Computed values

Task: estimate the hybrid DFT (HSE06) result for the (100) surface plane of AgCl (P4$_2$/mnm) (7.1 Å thick film).
Answer: ionization potential 6.9 eV
In the lab, AgCl (Fm-3m) shows an ionisation energy of 7.55 eV (UPS).